We ran r2SCAN on S impurity in the Σ5 (001) twist GB of fcc Rh (one solute atom per 0.72 nm²) (remark: this method missed its lab check) and found that its minimum segregation energy over all sites, relative to a substitutional site in bulk Rh (negative if bound) is -1.37 eV.